First-principles data

ωB97M-V/C-PCM//B3LYP-D4 gives Ge-N scission by HF at an oxidized Ge nitride surface (aqueous, cluster model GeF3-NHGe(OH)3) (3 further explicit waters, etchant at 1 mol/L, an alternative to the lowest path found, associative path) (remark: this method missed its lab check) an effective activation Gibbs energy at 25 °C (maximum rise above the lowest preceding minimum, reactants included) of 50.3 kJ mol⁻¹.
GGA-PBEsol predicts that Hf0.5Zr0.5O2:La (Pca2₁, 12.5% cation-site substitution, 3.12% of O sites vacant for charge balance) (clamped to the polar phase's (001) plane at -2% biaxial strain, in its own lowest orientation, one quasi-random Hf14Zr14La4O62 cell) (remark: not checked against measurements) has a smallest pseudocubic lattice constant of 5.004 Å, a median of the three pseudocubic lattice parameters of 5.173 Å and a largest pseudocubic lattice parameter of 5.311 Å.